1. TaNi2Si2 (Fmmm): PET-OMat-S (machine-learned potential) volume 12.9 Å³/atom
2. ScSr₂O₃Cl (P4/nmm), (100)-oriented surface, 4.1-Å-thick slab: HSE06 ionization energy 6.30 eV
3. Al₂Au₄Sr₃ (C2/m), neutral Auᵢ center, 27-atom cell, chemical potentials of the pure elements: PET-OMat-S (machine-learned potential) defect formation energy 0.30 eV
4. Pd2Sb (Cc): PBEsol density of states within about 0.4 eV of the Fermi level 0.285 states/eV per atom
5. CuAgRb₂Br₄Cl₂ (I4/mmm), Te_Cl center, 1 in every 8 substituted: r²SCANh (remark: doubtful) theoretical widest gap near the Fermi level 0.217 eV, net spin moment of the cell 1 μB
6. Au₆La₅Ca (Immm), (100)-oriented surface, 7.9-Å-thick slab: r²SCAN theoretical band gap 0.00 eV
7. NiPd₂Te₂ (Ibam): HSE06 theoretical band gap 0.00 eV
8. ZrHfN₂ (P6̄m2), Nb_Hf center, 1 in every 9 substituted: r²SCAN density of states within about 0.4 eV of the Fermi level 0.260 states/eV per atom
9. MgScAu2 (Fm-3m), neutral Mg vacancy, 64-atom cell: r²SCAN+SOC density of states within about 0.4 eV of the Fermi level 0.486 states/eV per atom
10. ZnTa₂Ti₂ (Fmmm), (100)-oriented surface, 3.5-Å-thick slab: LDA theoretical band gap 0.00 eV
11. FeCo3Ge (Cmcm), (001) surface, 4.0 Å film: MS-B86bl density of states within about 0.2 eV of the Fermi level 0.773 states/eV per atom, largest spin moment on one atom 3.026 μB
12. Al₃GaB₄N₈ (Cm), O_N center (site 3 of 8), 1 in every 16 substituted: AK13 theoretical gap between filled and empty levels 0.000 eV
13. Ni3CuAl2 (P4/mmm), neutral Ni vacancy (next to 8 Al and 6 Ni), 24-atom cell, from the pure elements: r²SCAN defect formation energy 1.30 eV
14. V₂WO₆ (P4₂/mnm): SOGGA net moment 0.44 μB/atom
15. In7Al (Fm-3m), neutral Al vacancy, 32-atom cell: r²SCAN (remark: doubtful) density of states within about 0.4 eV of the Fermi level 0.532 states/eV per atom
16. Pt₉Mg₂Sb (P4/mmm), Li_Mg center, 1 in every 8 substituted: optPBE-vdW substitution energy 0.88 eV
17. CsFeS2O8 (P-3): r²SCAN (remark: not the ground state) lattice constant a 4.921 Å, lattice constant c 8.796 Å
18. GdCr2Si2 (I4/mmm): PET-OMat-S (machine-learned potential) lowest optical phonon at the zone centre (negative if imaginary) 54.80 cm⁻¹
19. W₂TaTi (F4̄3m), (110)-oriented surface, 11.2-Å-thick slab: r²SCAN mean distance to the nearest neighbour 2.695 Å, distance between the film's outermost nuclei 9.099 Å, shortest distance between two atoms 2.637 Å
20. ZnAs₂F₁₂ (P1̄), two-dimensional (2D) nanosheet, 2 ML: SCAN+rVV10 electron affinity 6.15 eV
21. Co₂RuGeSi₂ (P4mm), (110)-oriented surface, 4.1-Å-thick slab: HSE06 (remark: doubtful) work function 4.65 eV
22. SnCu₂SrSb₂ (P3̄m1), neutral v_Sb center, 24-atom cell, chemical potentials of the pure elements: r²SCAN defect formation energy 2.38 eV
23. Sn₇Ge₆Si₃ (Pm), neutral Sn_Si center (site 1 of 3), 32-atom cell, chemical potentials of the pure elements: PET-MAD-S 1.6 (machine-learned potential) defect formation energy -0.10 eV
24. GaPd₂La (R3̄m), (112̄0)-oriented surface, 13.1-Å-thick slab: r²SCAN+SOC work function 3.70 eV
25. Cr₅NaSe₈ (C2/m), neutral v_Se center (site 1 of 4), supercell size: 28 atoms: r²SCAN net spin moment of the cell 32 μB, largest spin moment on one atom 3.426 μB
26. TlLiCl₄ (C2/m): rVV10 (remark: without LO-TO splitting) top optical phonon 289 cm-1
27. Hf₃CaN₄ (P6₃/mmc), Zr_Hf center (site 1 of 2), 5.56% Zr doping: HSE06 density of states within about 0.4 eV of the Fermi level 0.194 states/eV per atom
28. MgSn3 (I4/mmm), neutral Sn vacancy (site 2 of 2), 32-atom cell, Mg-rich: HSE06 (remark: doubtful: it includes the strain energy of another functional's geometry) defect formation energy 0.28 eV
29. AlInSrTe₄ (P4/nbm), (100)-oriented surface, 8.2-Å-thick slab: HSE12 theoretical band gap 2.53 eV
30. SnSrBaO₄ (Cmcm): HSE06 energy of mixing from Ba2SnO4 and Sr2SnO4 in the I4/mmm structure 12.56 meV/atom
31. PtKF₆ (R3̄), (112̄0)-oriented surface, 3.7-Å-thick slab: PBEsol surface energy 0.09 J/m2
32. VCo (Pm3̄m), (110)-oriented surface, 12.1-Å-thick slab: N12 (remark: doubtful: it includes the strain energy of another functional's geometry) surface energy 2.51 J/m2